DFT results

1. hexagonal Hf3BeB5 (P-62m): DFT-PBEsol net spin moment 0.00 μB/atom